Computed values

We ran LDA on Ca3Pt2Ni7 [R-3m] and found that its density of states within about 0.4 eV of the Fermi level is 1.073 states/eV per atom, its spin polarisation near the Fermi level is -0.46 % and its largest spin moment on one atom is 0.007 μB. When the (101) surface plane of Ca5Ag4Zn [P4/mmm] (3.6 Å thick film) is calculated with HSEsol, the calculated band gap is 0.00 eV. When the (11-20) surface of V2Ru3Ge2 [R3m] (6.2 Å film) is calculated with r²SCAN+SOC, the work function is 4.56 eV. When the (010) surface of PuOsB4 [Cmmm] (9.4 Å film) is calculated with optPBE-vdW (remark: not the ground state), the magnetic moment is 0.70 μB per atom. We ran GGA-PBEsol on Ag incorporated on the Zn sublattice (Ag_Zn) in Fe2ZnAl [I-4m2] (1/9 substitution) and found that its density of states within about 0.4 eV of the Fermi level is 0.701 states/eV per atom, its spin polarisation near the Fermi level is -35.39 %, its net spin moment of the cell is 37.55 μB and its largest spin moment on one atom is 2.234 μB. We ran r²SCAN on a neutral Mg vacancy (next to 4 Mg and 12 Zn) in Mg3RuZn8 [P3m1] (36-atom cell) and found that its mean outward shift of the defect site's first shell of neighbours is -0.029 Å and its largest shift of a host atom is 0.105 Å. When Ba4SeTe3 [Cmmm] is calculated with HSEsol (remark: doubtful), the electron effective mass is 0.37 electron masses. When the (100) surface plane of ScAgAs2 [P4/nmm] (9.6 Å thick film) is calculated with HSEsol, the calculated band gap is 0.00 eV.